Simulation summary

Task: estimate the r2SCAN meta-GGA result for a (0001)-oriented hexagonal LiCuSb surface [P6̄m2].
Answer: surface energy 0.41 J/m²

Task: estimate the r²SCAN+rVV10 result for a (141)-oriented orthorhombic Na₃AgTe₂ surface [Ibam].
Answer: surface energy 0.38 J/m²